Formula & Symmetry & Case & Functional & Density of states N(E) averaged over approximately E$_{F}$ ± 0.4 eV [states/eV per atom] \\
\hline
SnZnY & P6$_{3}$/mmc & yttrium-site lanthanum (next to 6 Zn), substitution level 1/12 & DFT (r2SCAN) & 0.176 \\